compound	symmetry	case	theory	remark	VBM depth below vacuum [eV]
InAl4As3Sb2	Imm2	(100) surface, 8.4 Å film	mTASK	-	5.08
InGaAs2	Pmc21	(010) surface, 7.2 Å film	r²SCAN+D3(BJ)	-	5.03
tetragonal BeH₂(110) surface	I-42d	5.6 Å film	PBEsol	-	7.24
Rb2YScS4	-	(11-20) film, about 8 Å thick, with Na for the outermost Rb	MS0	-	4.59
rhombohedral CsAuF₆(11-20) surface	R-3m	12.1 Å film	r²SCAN+rVV10	-	9.14
BaAl2Te4	P4/nbm	(100) surface, 8.4 Å film	BEEF-vdW	-	5.79
CaZrO₃	-	thin film exposing the (010) face, about 10 Å thick (on the ordered crystal's own axes), with Sr for the outermost Ca	HISS	-	3.59
cubic HgF₂(110) surface	Fm-3m	15.7 Å film	HSE06	-	8.44
orthorhombic BaCaZnAs₂(110) surface	Cmc2₁	4.2 Å film	HSE06	-	3.60
triclinic Pb₂CdS₂Se(010) surface	P1	4.2 Å film	GAM	-	4.97
alpha-ZrNCl	-	isolated sheet, 2 layers	LDA	-	6.74
Al5As3Sb2	Cm	(010) surface, 6.2 Å film	MS2	-	5.42
Hf2ZrS3Se3	P31m	sheet, 3 layers	r²SCAN+D3(BJ)	doubtful	6.18
monoclinic Si₅CGe₄(010) surface	Cm	3.7 Å film	r2SCAN	-	5.30
Cu₂CrSe₄	-	aluminum incorporated on the copper sublattice (Al_Cu) in a sheet, 1 in 8	HSE06	doubtful	5.86
tetragonal Sr₂ZnO₂I₂	I4/mmm	isolated sheet, 3 layers	LDA	-	5.52
rhombohedral CsInBr₃(10-10) surface	R-3	4.7 Å film	GAM	-	5.15
tetragonal Rb₂Hg₂SnI₄(101) surface	I4/mmm	6.3 Å film	rMS-RPBEl	-	4.48
rhombohedral NaGdSe₂(11-20) surface	R-3m	8.3 Å film	PBEsol	-	4.80
monoclinic CuZnGaSe₃(010) surface	Cm	7.9 Å film	MS1	-	5.18
monoclinic Rb₂CaSn₂Se₄(010) surface	C2/m	8.3 Å film	BLYP	-	3.71
monoclinic PbCO₂Cl(110) surface	C2/m	16.6 Å film	PBEsol	-	6.42
GaAlS₃	-	neutral vacant sulfur site (Va_S) (next to 3 Al and 1 Ga) in a sheet, 20-atom cell	HSE12s	doubtful	6.70
tetragonal B₂PAs(110) surface	I-42d	11.5 Å film	PBEsol+D3(BJ)	-	5.20